First-principles data

monoclinic iron cobalt arsenide Fe₃CoAs₄ (No. 6) by r²SCAN => log moment slope with log volume 2.88, hydrostatic bulk modulus 92.7 GPa
Sr6FeIr2O12 (C2/m) by r2SCAN+U => log moment slope with log volume 0.03, hydrostatic bulk modulus 139 GPa
monoclinic intermetallic Y₅Au (No. 12) by r²SCAN => log moment slope with log volume 2.47, hydrostatic bulk modulus 44.9 GPa
monoclinic zirconium cobalt germanide Zr₄CoGe₃ (No. 6) by r²SCAN => log moment slope with log volume 1.86, hydrostatic bulk modulus 133 GPa
NiIr6Ga5 (Immm) by r²SCAN => log moment slope with log volume 1.23, hydrostatic bulk modulus 249 GPa
monoclinic barium indium silicide Ba₃InSi (No. 12) by r²SCAN => log moment slope with log volume 0.40, hydrostatic bulk modulus 15.3 GPa
Ti2VSbN (Cmcm) by r²SCAN => log moment slope with log volume 2.42, hydrostatic bulk modulus 141 GPa
orthorhombic barium fluoride Ba₂F₅ (No. 72) by r²SCAN => log moment slope with log volume 0.08, hydrostatic bulk modulus 60.8 GPa